CdI2-type VI2 (space group P-3m1) by BEEF-vdW -> largest spin moment on one atom 2.704 μB
K2CoF2Br2 (space group C2/m) by hybrid DFT (HSE06) -> largest spin moment on one atom 2.630 μB